DFT-r2SCAN gives CaCuIn5 in P4/mmm a maximum ρλ over the transport axes of 13.5 ×10⁻¹⁶ Ω m².
DFT-r2SCAN predicts that La3Cu6Ga5 in No. 71 has a maximum ρλ over the transport axes of 25.2 ×10⁻¹⁶ Ω m².
DFT-r2SCAN predicts that FeIr6Zn in No. 123 has a maximum ρλ over the transport axes of 10.4 ×10⁻¹⁶ Ω m².
r²SCAN+rVV10 gives La2CuSnSe5 in No. 36 a maximum ρλ over the transport axes of 51.5 ×10⁻¹⁶ Ω m².
DFT-r2SCAN predicts that NbMoRhIr in No. 47 has a maximum ρλ over the transport axes of 6.59 ×10⁻¹⁶ Ω m².
DFT-r2SCAN gives Pt2Ge5 in No. 15 a maximum ρλ over the transport axes of 55.0 ×10⁻¹⁶ Ω m².
DFT-r2SCAN predicts that Ta3Nb in No. 123 has a maximum ρλ over the transport axes of 4.75 ×10⁻¹⁶ Ω m².
r²SCAN+rVV10 gives La6NiBi2 in No. 189 a maximum ρλ over the transport axes of 53.7 ×10⁻¹⁶ Ω m² and a transport spin polarization P_t of -8 %.
DFT-r2SCAN predicts that Sr2NiSn6 in P-3m1 has a maximum ρλ over the transport axes of 23.4 ×10⁻¹⁶ Ω m².
DFT-r2SCAN gives Ti4MnIr in No. 123 a maximum ρλ over the transport axes of 75.1 ×10⁻¹⁶ Ω m².
DFT-r2SCAN predicts that LaIr2Al5 in No. 71 has a maximum ρλ over the transport axes of 21.5 ×10⁻¹⁶ Ω m².
DFT-r2SCAN gives LaFe3Al2 in No. 191 a maximum ρλ over the transport axes of 25.7 ×10⁻¹⁶ Ω m².
DFT-r2SCAN predicts that ScHf3Zr6 in C2/m has a maximum ρλ over the transport axes of 39.1 ×10⁻¹⁶ Ω m².
DFT-r2SCAN predicts that Ca2Pd5Zn2Sb in No. 127 has a maximum ρλ over the transport axes of 38.9 ×10⁻¹⁶ Ω m².
DFT-r2SCAN gives Sc2SiC in No. 15 a maximum ρλ over the transport axes of 182 ×10⁻¹⁶ Ω m².
DFT-r2SCAN gives Zr8Co2Pd in No. 12 a maximum ρλ over the transport axes of 26.9 ×10⁻¹⁶ Ω m².